Formula, Symmetry, System, Functional, Remark, Result
InFeB2O6, R-3, "+2% uniaxial strain along [11-20], other dimensions held", DFT (r2SCAN), not the ground state, net magnetic moment μ 0.50 Bohr magnetons per atom
trigonal Sc2AlN3, P-3m1, -, DFT (r2SCAN), -, a 3.091 Å; c lattice constant 7.532 Å; crystallographic density Dx 4.233 g/cm³; average nearest-neighbour interatomic distance 2.165 Å
monoclinic ordered Sn0.75Ge0.25Se, Pm, -, r2SCAN+rVV10, without LO-TO splitting, highest-frequency Γ mode without LO–TO splitting 211 cm^-1
3R-TaSe2, -, 6 GPa, rVV10, without LO-TO splitting, highest-frequency Γ mode without LO–TO splitting 251 cm^-1
tetragonal VTaSi, P4/nmm, cell parameters taken from HfTaSi, PBEsol+SOC, -, mean density of states in a window of roughly ±0.2 eV centred on EF 0.979 states/eV per atom
rhombohedral AuIn2, R-3m, -, DFT (LDA), -, mean density of states in a window of roughly ±0.2 eV centred on EF 0.399 states/eV per atom; average Fermi velocity 12.01 10⁵ m/s
wurtzite ZnS, P6_3mc, [0001]–[11-20] shear strain: +2.25%, DFT (r2SCAN), -, energy difference ΔE with respect to the unstrained lattice 0.887 meV per atom; shear stress component 0.655 GPa
tetragonal MgSe, P4_2/mnm, -0.8% biaxial strain parallel to (100), r2SCAN+D3(BJ), -, energy difference ΔE with respect to the unstrained lattice -0.026 meV per atom; average in-plane stress (σxx + σyy)/2 (tensile > 0) -0.016 GPa